DFT results

* CaCdW2O8 [No. 12]: r²SCAN+U ΔSCF, scaled to measurement estimated energy of Ce³⁺'s lowest 4f-5d absorption 3.63 eV
* Ac2GaAlO6 [No. 225]: PBEsol volume 12 Å³/atom